DFT results

* CuIrNi₂ in No. 47: PET-OMat-S (machine-learned potential) bulk modulus B 202 GPa
* Co₂CrO₆Pd₃ (0 1 0) surface in No. 12, 8.5 Å thick film: DFT (PBEsol) workfunction 4.5 eV